Calculated properties

At the PBEsol level, Hf<sub>Ta</sub><sup>×</sup> in cubic Ta<sub>3</sub>HfC<sub>4</sub> in Pm-3m (vs. pure elements, 32 atoms/cell) (remark: doubtful: it includes the strain energy of another functional's geometry) shows a defect formation enthalpy ΔH<sub>f</sub> of -0.9 eV.
At the PBEsol level, V<sub>Ta</sub><sup>×</sup> in cubic perovskite TaSrO<sub>3</sub> (vs. pure elements, 40 atoms/cell) (remark: doubtful) shows a defect formation enthalpy ΔH<sub>f</sub> of 0.7 eV.
At the WC level, V<sub>Li</sub><sup>×</sup> in bcc Li (vs. pure elements, 54 atoms/cell) shows a defect formation enthalpy ΔH<sub>f</sub> of 0.6 eV. In the lab, Li (bcc, Im-3m) shows a vacancy formation energy of 0.48 eV.
At the MACE-MPA-0 (machine-learned potential) level, a neutral Ge vacancy in GeSi7 in R3m (32-atom cell, Ge-rich) shows a defect formation enthalpy ΔH<sub>f</sub> of 2.6 eV.